DFT results

r2SCAN with spin–orbit coupling run on Ti3Pt4Sb4 (I-42m, #121) (remark: The undoped crystal's own electrons and holes change the coefficient by 10 μV/K or more up to 10¹⁹ per cm³ at 900 K, and the second set's often at heavier doping and lower temperature too. Those values hang on the gap, and on giving electrons and holes the same relaxation time. HSE06 gives these bands a gap of 1.37 eV) finished: intrinsic thermopower at 600 K with a scattering rate proportional to the density of states = -433 μV/K, intrinsic thermopower at 900 K with a scattering rate proportional to the density of states = -228 μV/K
r2SCAN with spin–orbit coupling run on AgZn3InS5 (P1, #1) finished: intrinsic thermopower at 900 K with a scattering rate proportional to the density of states = -957 μV/K
HSE06 with spin–orbit coupling run on Ca2ZnN2 (I4/mmm, #139) finished: intrinsic thermopower at 900 K with a scattering rate proportional to the density of states = 282 μV/K
r2SCAN with spin–orbit coupling run on BiRhSe (P213, #198) (remark: The undoped crystal's own electrons and holes change the coefficient by 10 μV/K or more up to 10¹⁸ per cm³ at 300 K, up to 10¹⁹ at 600 K and up to 10²⁰ at 900 K, and the second set's often at heavier doping and lower temperature too. Those values hang on the gap, and on giving electrons and holes the same relaxation time. r2SCAN usually makes a gap too narrow. HSE06 gives these bands a gap of 0.54 eV) finished: intrinsic thermopower at 300 K with a scattering rate proportional to the density of states = 455 μV/K, intrinsic thermopower at 600 K with a scattering rate proportional to the density of states = 234 μV/K, intrinsic thermopower at 900 K with a scattering rate proportional to the density of states = 141 μV/K
HSE06 with spin–orbit coupling run on Hg2CdTe3 (Cc, #9) finished: intrinsic thermopower at 300 K with a scattering rate proportional to the density of states = -245 μV/K, intrinsic thermopower at 600 K with a scattering rate proportional to the density of states = -115 μV/K, intrinsic thermopower at 900 K with a scattering rate proportional to the density of states = -82 μV/K
r2SCAN with spin–orbit coupling run on Mg3Zr2TiN6 (C2/m, #12) (remark: The undoped crystal's own electrons and holes change the coefficient by 10 μV/K or more up to 10¹⁸ per cm³ at 900 K, and the second set's often at heavier doping and lower temperature too. Those values hang on the gap, and on giving electrons and holes the same relaxation time. r2SCAN usually makes a gap too narrow. HSE06 gives these bands a gap of 1.72 eV) finished: intrinsic thermopower at 600 K with a scattering rate proportional to the density of states = -564 μV/K, intrinsic thermopower at 900 K with a scattering rate proportional to the density of states = -429 μV/K
HSE06 with spin–orbit coupling run on BaLaCuTe2Se (Cmcm) finished: intrinsic thermopower at 600 K with a scattering rate proportional to the density of states = -618 μV/K, intrinsic thermopower at 900 K with a scattering rate proportional to the density of states = -494 μV/K
r2SCAN with spin–orbit coupling run on Ni2In-type SrH2 finished: intrinsic thermopower at 900 K with a scattering rate proportional to the density of states = 617 μV/K